Calculated properties

We ran r2SCAN+rVV10 on the fluorinated wurtzite ZnO(0001) surface with 5.6 bridging F atoms per nm², following uptake of 7.4 HF molecules per nm² (1.08 nm^2 surface supercell) (remark: a rebuilt layer, which a real surface needn't reach; the polar slab has an unscreened field) and found that its mean Bader charge (added F bonded to 4 Zn, with at least one of those over 0.6 Å above it) is -0.80 e and its mean F-Zn bond length (added F bonded to 4 Zn, with at least one of those over 0.6 Å above it) is 2.179 Å.
We ran r2SCAN+rVV10 on one H2 molecule in densified amorphous SiO2 (at one cell's lowest site, centred 3 Å from the nearest atom of the undisturbed glass, closest contact H to O 2.84 Å) (remark: not checked against measurements; the glass is a bond-switching model) and found that its solution energy (from the free gas, negative if bound) is -0.14 eV and its zero-point correction to the solution energy is 0.07 eV.
We ran harmonic transition-state theory on RPBE//rev-vdW-DF2 on the reaction CO* → C* + O* on Si-terminated CoSi2(111) precovered with 3.6 CO per nm² (cell cross-section 1.12 nm^2) and found that its log10 of the forward rate constant in s⁻¹ (200 °C) is -13.2, its log10 of the forward rate constant in s⁻¹ (300 °C) is -8.8, its log10 of the forward rate constant in s⁻¹ (400 °C) is -5.7, its log10 of the backward rate constant in s⁻¹ (300 °C, per site at unit coverages) is 8.8 and its log10 of the reaction probability per collision from the gas (300 °C, if the layer doesn't block it) is -20.6.
We ran RPBE//rev-vdW-DF2 on MoCl5 adsorbed on Mo(110) precovered with 6.2 O per nm² (1.12 nm² cell) (remark: the same calculation in rev-vdW-DF2 missed its lab check on clean surfaces; the layer rearranges into a higher form than its reference, and a lower one may exist; it may split as it lands; an adsorbed state may be short-lived) and found that its change in adsorption energy from the clean surface (positive if weaker) is 1.07 eV.
When SiH3OC(CH3)(CHC(CH3)(O))* → acac* + SiH3* on Cu(111) (acac: acetylacetonate) is calculated with harmonic transition-state theory on rev-vdW-DF2 (remark: this method missed its lab check on barriers; a lower, chelated state may have been missed; it probably has a faster way to split), the log10 of the forward rate constant in s⁻¹ (200 °C) is 7.2, the log10 of the forward rate constant in s⁻¹ (300 °C) is 8.1 and the log10 of the forward rate constant in s⁻¹ (400 °C) is 8.8.
We ran DFT-LDA on an anatase cell of 8 TiO2 units with 4 of its titanium atoms replaced by hafnium (SG P21, 1 SQS cell, unstressed, ideal-anatase axes a ≤ b) (remark: the same calculation in PBEsol on the r2SCAN+rVV10 structure missed its lab check) and found that its optical permittivity along a is 5.45, its optical permittivity along b is 5.45 and its optical permittivity along c is 4.99.
When tetragonal cobalt(II) fluoride (P4_2/mnm, no. 136) is calculated with RPBE//rev-vdW-DF2 (remark: not checked against measurements; open d shells are described poorly without a U), the harmonic free energy of formation at 200 °C (from solid Co and F2 gas at 1 bar) is -1.422 eV/atom, the harmonic free energy of formation at 300 °C (from solid Co and F2 gas at 1 bar) is -1.371 eV/atom and the harmonic free energy of formation at 400 °C (from solid Co and F2 gas at 1 bar) is -1.321 eV/atom.
We ran LAK + Landauer transport on substitutional S on Al sites at the θ-CuAl2 (112)[1-10] symmetric tilt boundary (with 1.21 solute atoms per square nanometre) (remark: the same calculation in r2SCAN missed its lab check on pure metals' clean boundaries; may include another fault beside the boundary; a lower structure may exist; may not be converged) and found that its specific resistance added to the clean boundary's is 0.179 fΩ m², its specific resistance is 0.791 fΩ m², its mean electron reflection probability is 43.5 % and its Landauer conductance per area is 0.5503 ×10¹⁵ S/m².
We ran optB88-vdW//rev-vdW-DF2 on atomic C adlayer on Si-terminated tetragonal WSi2(112) (cell cross-section 1.24 nm^2) (remark: not checked against measurements; the surface itself rearranges) and found that its mean formation energy per adsorbate (2.4 per nm², against CH4(g) and H2(g)) is 2.04 eV, its mean formation energy per adsorbate (8.0 per nm², against CH4(g) and H2(g)) is 2.08 eV, its mean formation energy per adsorbate (8.8 per nm², against CH4(g) and H2(g)) is 2.14 eV and its mean formation energy per adsorbate (9.6 per nm², against CH4(g) and H2(g)) is 2.37 eV.
When a substitutional vanadium impurity at the Ca site in fluorite calcium fluoride (dopant-favourable growth limit, (Δμ_V, Δμ_Ca) = (0, -3.54) eV with respect to the elements) is calculated with r2SCAN with HSE06 band edges (remark: the defect may not keep this charge in a larger cell; an unsure finite-size correction; not checked against measurements), the formation energy with Fermi level at valence band top (charge -4) is 38.06 eV.
When a single gas-phase pair of neutral Mg and Ag atoms (spin-polarized (unrestricted), lowest state found) is calculated with scalar-relativistic r2SCAN, the expectation value of S² (1.1 Å apart) is 1.04, the expectation value of S² (1.2 Å apart) is 0.77, the expectation value of S² (1.3 Å apart) is 0.77, the expectation value of S² (1.4 Å apart) is 0.77, the expectation value of S² (1.5 Å apart) is 0.77 and the expectation value of S² (1.6 Å apart) is 0.77.
We ran ωB97M-V//ωB97X-D3(BJ) on gaseous Si(vinyl)Cl3 (name: trichloro(vinyl)silane) and found that its Cl 3p share of the extra electron's orbital in the relaxed anion is 34 %, its Si 3p share of the extra electron's orbital in the relaxed anion is 30 %, its Si 3s share of the extra electron's orbital in the relaxed anion is 25 %, its share of the extra electron's orbital in the relaxed anion that lies outside the free atoms' occupied shells is 5 % and its root-mean-square radius of the extra electron's orbital in the relaxed anion is 2.1 Å.
When Al(C2H5)2F* → Al(C2H5)F* + C2H5* on Al-terminated γ-TiAl(110) is calculated with rev-vdW-DF2, the Al-C distance in the transition state (breaking bond) is 2.56 Å, the magnitude of the transition state's imaginary frequency (rigid slab) is 81 cm-1, the net Bader charge on the adsorbate in the transition state is -1.17 e and the zero-point correction to the forward barrier is -0.01 eV.
When gaseous SBr2 (name: sulfur dibromide) is calculated with ωB97M-V without VV10//ωB97X-D3(BJ) (remark: not checked against measurements), the mean static electronic polarizability is 9.98 Å³.
We ran LAK on hexagonal PdBi (P6_3/mmc, no. 194) (r2SCAN lattice parameters and atomic positions) and found that its mean Fermi velocity is 10.7 ×10⁵ m/s.
When an O atom (bonded to 1 In and 2 Ga; 3.92 Å from the defect) at interstitial H (charge -1; as H on metal; nearest metals Ga at 1.6 Å, In at 2.5 Å, Ga at 3.0 Å, Ga at 3.2 Å and Ga at 3.5 Å) in amorphous In-Ga oxide (In:Ga = 1:5) is calculated with LAK on r2SCAN geometries (remark: such values missed their lab check; a learned potential made the glass; usually not the lowest form at this charge), the quadrupole coupling C_Q of ¹⁷O is 5.92 MHz.